Computed values

- W2Si2CN4 (space group P63/mmc): GGA-PBE V/N 11 Å^3/atom
- FeHPO4 (space group P21): r2SCAN+U V/N 10 Å^3/atom
- FeAsS (space group P21/c): r2SCAN meta-GGA theoretical smallest direct gap 1.00 eV; vs expt.: band gap = 0.78 eV
- thallium nickel palladium fluoride (Tl$_2$NiPdF$_6$) (space group P4/mmm), transition: Néel: PBE+U linear response, Monte Carlo antiferromagnetic ordering temperature T_N from linear-response exchange parameters 452 K